Within r2SCAN, GaTa2V2Se8 (Imm2) is found to have a shear modulus of 38.8 GPa, a Young's modulus of 95.8 GPa, a Poisson ratio of 0.23, a density of 6.80 g/cm³, a hydrostatic bulk modulus of 60.0 GPa and a universal anisotropy index of 0.18.